DFT results

Crystal  Case  Theory  Remark  O vibrational frequency (frozen host, lowest of three modes) [cm^-1]  Vibrational wavenumber of O in the frozen host (intermediate of three modes) [cm^-1]  Frequency of the highest of three localized O vibrations with the host held fixed [cm^-1]
one additional O atom incorporated in an amorphous TiB2 matrix  in one cell, at the most stable site, with nearby atoms B 1.47, Ti 1.96, Ti 1.97, Ti 2.04 Å away  r2SCAN  a learned potential made the glass  469  576  673